Computed values

* Pd6CuGa (space group P4/mmm, #123): HSE06 density of states within about 0.4 eV of the Fermi level 0.653 states/eV per atom
* B1 zinc(II) oxide: vdW-DF2 calculated widest gap near the Fermi level 1.134 eV, calculated gap between filled and empty levels 1.134 eV; vs experiment: ZnO (wurtzite, P63mc): band gap 3.2 eV